Calculated properties

PBEsol predicts that the (110) surface of Nb2MnPd (P4/mmm) (6.1 Å film) has a surface energy γ of 2.28 J/m^2. r2SCAN gives the (010) surface of V5Cu (Cmmm) (6.0 Å film) a surface energy γ of 3.19 J/m^2. PBEsol predicts that tetragonal CsAgCl2(001) surface (d_slab = 9.7 Å) has a surface energy γ of 0.08 J/m^2. r2SCAN gives CaSc4Pd5(110) surface (P4/mmm) (d_slab = 7.0 Å) a surface energy γ of 1.19 J/m^2. PBEsol gives stannous sulfide(001) surface (P212121) (d_slab = 19.4 Å) a surface energy γ of 0.24 J/m^2. HSE12 gives BaSr4Ca8(110) surface (C2/m) (d_slab = 5.2 Å) (remark: doubtful: it includes the strain energy of another functional's geometry) a surface energy γ of 0.42 J/m^2. r2SCAN predicts that TiRh2(001) surface (Pnma) (d_slab = 15.6 Å) has a surface energy γ of 2.32 J/m^2. HSE06 gives Au2SnSb(11-20) surface (R3m) (d_slab = 10.3 Å) (remark: doubtful: it includes the strain energy of another functional's geometry) a surface energy γ of 0.34 J/m^2.